Computed values

Within DFT (r2SCAN), indium at the mercury position in ordered Hg0.5Zn0.5Se0.5Te0.5 (R3m, no. 160) (1 of 7 replaced) (remark: doubtful) is found to have a ΔE_sub of -0.33 eV.